bare amorphous InGaZnO4 substrate, surface Ga atom (bonded to 4 O, and to N of the adsorbate; 2.0 Å below the adsorbate-free surface's top heavy atom) beside intact adsorbed Zr(NMe2)4, adsorption density 0.86 nm⁻²; PBEsol ΔSCF on r2SCAN+rVV10 geometries (remark: its lab check passed, but had no case like this; one small patch, and a learned potential made the glass; partly dissociated, with a bond stretched by over 18%; its calibration, in a metal, may not carry over); Ga 2p3/2 XPS binding energy referred to the vacuum level of the surface before adsorption and calibrated to a single measured peak 1122.77 eV
(010)-oriented β-Ga2O3 with a hydroxylated surface (terminal OH: 5.8 × 10¹⁴ cm⁻², bridging OH: 5.8 × 10¹⁴ cm⁻²), surface Ga atom (bonded to 4 O, and to N of the adsorbate; 1.8 Å below the adsorbate-free surface's top heavy atom) beside the adsorbed product of the step OH* + aniline → NHPh* + H2O, adsorption density 0.73 nm⁻²; r2SCAN ΔSCF on r2SCAN+rVV10 geometries (remark: its lab check passed, but had no case like this; its calibration, in a metal, may not carry over; the product may have lower forms); Ga 2p3/2 XPS binding energy referred to the vacuum level of the surface before adsorption and calibrated to a single measured peak 1122.22 eV
clean GaAs(110), surface Ga atom (bonded to 3 As; 0.7 Å below the surface's top heavy atom; one of 6 alike); r2SCAN ΔSCF on r2SCAN+rVV10 geometries (remark: its calibration, in a metal, may not carry over); Ga 2p3/2 BE (vs. E_vac, one-point calibration to experiment) 1122.11 eV
Ru(0001), with a quarter layer of O in hcp hollows (2×2), Ga atom (in CH3Ga; bonded to C, and to 3 Ru of the surface) of reacted GaMe3 (split into CH3Ga (on Ru) and 2 × CH3 (on Ru)), coverage 0.99 per nm²; r2SCAN ΔSCF on r2SCAN+rVV10 geometries (remark: its lab check passed, but had no case like this; its calibration, in a metal, may not carry over; other products may be lower); Ga 2p3/2 binding energy (referenced to the Fermi level, calibrated to one measured line) 1116.22 eV